DFT results

According to r2SCAN, Y2RuF2 (I4/mmm) has a V/N of 16.2 Å³/atom.
According to r2SCAN, orthorhombic MnPd8Sn2 (Immm) has a ΔHf of -0.44 eV/atom.